## BFeMo (No. 62)
r²SCAN results
nearest-neighbour Fe–B distance: 2.13 Å
nearest-neighbour Mo–B distance: 2.34 Å

## Sc2RuCu (P4/mmm)
r²SCAN results
nearest-neighbour Sc–Ru distance: 2.75 Å
nearest-neighbour Sc–Cu distance: 2.83 Å

## Ag₃LiSe₄Ti (No. 215)
r2SCAN+rVV10 results
nearest-neighbour Ti–Se distance: 2.48 Å
nearest-neighbour Ag–Se distance: 2.58 Å
nearest-neighbour Li–Se distance: 2.78 Å

## Ba₂Te₆Tl₃U (No. 12)
r2SCAN+rVV10 results
nearest-neighbour U–Te distance: 3.00 Å
nearest-neighbour Tl–Te distance: 3.36 Å
nearest-neighbour Ba–Te distance: 3.44 Å

## BiPd₅Se₂ (No. 139)
r2SCAN+rVV10 results
nearest-neighbour Pd–Se distance: 2.47 Å
nearest-neighbour Pd–Bi distance: 2.87 Å
minimum Pd–Pd interatomic distance: 2.87 Å

## BaRh₃Zn₂ (No. 191)
r²SCAN results
nearest-neighbour Rh–Zn distance: 2.56 Å
nearest-neighbour Ba–Zn distance: 3.25 Å

## Br₄EuSr (No. 10)
r2SCAN+rVV10 results
nearest-neighbour Eu–Br distance: 3.03 Å
nearest-neighbour Sr–Br distance: 3.05 Å

## Cr₃Ga₂Mo₃ (No. 155)
r²SCAN results
nearest-neighbour Mo–Cr distance: 2.40 Å
nearest-neighbour Cr–Ga distance: 2.65 Å

## C₁₇H₁₉ClN₂O (No. 2)
r2SCAN+rVV10 results
nearest-neighbour C–Cl distance: 1.74 Å

## Ni2CuZn5 (I4/mmm)
r²SCAN results
nearest-neighbour Cu–Zn distance: 2.57 Å
nearest-neighbour Ni–Zn distance: 2.57 Å
minimum Zn–Zn interatomic distance: 2.57 Å

## CrGe₃Sm (No. 194)
r²SCAN results
nearest-neighbour Cr–Ge distance: 2.53 Å
minimum Ge–Ge interatomic distance: 2.53 Å
nearest-neighbour Sm–Ge distance: 3.07 Å

## CoCu₂F₆Na (No. 1)
r2SCAN+U results
nearest-neighbour Cu–F distance: 1.95 Å
nearest-neighbour Co–F distance: 2.01 Å
nearest-neighbour Na–F distance: 2.20 Å

## Cu₃Sr₃Zn₈ (No. 71)
r²SCAN results
nearest-neighbour Cu–Zn distance: 2.46 Å
nearest-neighbour Sr–Cu distance: 3.12 Å
nearest-neighbour Sr–Zn distance: 3.25 Å

## CuAl6Si2 (P-62m)
r²SCAN results
nearest-neighbour Cu–Al distance: 2.49 Å
nearest-neighbour Al–Si distance: 2.51 Å

## Eu₅Pd₂ (No. 15)
r²SCAN results
nearest-neighbour Eu–Pd distance: 3.00 Å

## ScPuS3 (Pnma)
r²SCAN results
nearest-neighbour Sc–S distance: 2.55 Å
nearest-neighbour Pu–S distance: 2.79 Å

## CTiV₂ (No. 63)
r²SCAN results
nearest-neighbour V–C distance: 2.16 Å
nearest-neighbour Ti–C distance: 2.40 Å

## BaS₄Sb₂ (No. 63)
r2SCAN+rVV10 results
nearest-neighbour Sb–S distance: 2.62 Å
nearest-neighbour Ba–S distance: 3.07 Å

## F₆HgNa₂ (No. 58)
r²SCAN results
nearest-neighbour Hg–F distance: 2.08 Å
nearest-neighbour Na–F distance: 2.25 Å

## BaNbNpO₆ (No. 163)
r²SCAN results
nearest-neighbour Nb–O distance: 2.00 Å
nearest-neighbour Np–O distance: 2.13 Å
nearest-neighbour Ba–O distance: 2.73 Å

## CaGe₂Rh (No. 71)
r²SCAN results
minimum Ge–Ge interatomic distance: 2.46 Å
nearest-neighbour Rh–Ge distance: 2.47 Å
nearest-neighbour Ca–Ge distance: 2.99 Å

## Cl₃CuIRb₂ (No. 41)
r2SCAN+U+rVV10 results
nearest-neighbour Cu–Cl distance: 2.26 Å
nearest-neighbour Cu–I distance: 2.75 Å
nearest-neighbour Rb–Cl distance: 3.29 Å

## Pt₈V₂W (No. 12)
r²SCAN results
nearest-neighbour V–Pt distance: 2.63 Å
minimum Pt–Pt interatomic distance: 2.68 Å
nearest-neighbour W–Pt distance: 2.75 Å

## BiMnNbO₅ (No. 2)
r2SCAN+U results
nearest-neighbour Nb–O distance: 1.81 Å
nearest-neighbour Bi–O distance: 2.10 Å
nearest-neighbour Mn–O distance: 2.11 Å